Computed values

Compound, System, Functional, Remark, Result
parallel-plate capacitor of wurtzite-type Al₀.₆₇Sc₀.₃₃N(0001) with both Pt(111) plates grounded, "8 cation planes thick, ordered alloy with zigzag chains of the rarer cation, fcc Pt strained to fit the film, abrupt single-domain model, polarized from bottom to top, with one added N atom in the bottom electrode, one per 55 Å², neutral cell", r2SCAN+rVV10, not checked against measurements, "formation energy of the added N (relative to N2 at 0 K, uncorrected) 0.91 eV; number of electrons that the defect gives the bottom electrode's own atoms (Bader) -0.72; number of electrons that the defect gives the top electrode's own atoms (Bader) 0.03; Bader charge of the added N -0.67 e; depth of the added N past the electrode's first metal plane 1.57 Å"
amorphous ternary oxide containing gallium and zinc in a mole ratio of 5 to 1, "Ga atom (bonded to 4 O; 3.93 Å from the defect) at two interstitial H from a split H2 (charge 0; as one H on metal and a hydroxyl; the metals nearest to either H are Ga at 1.6 Å, Ga at 2.4 Å, Ga at 2.5 Å, Zn at 2.8 Å and Ga at 3.0 Å)", LAK on r2SCAN geometries, such values missed their lab check; a learned potential made the glass, quadrupole coupling C_Q of ⁷¹Ga 21.8 MHz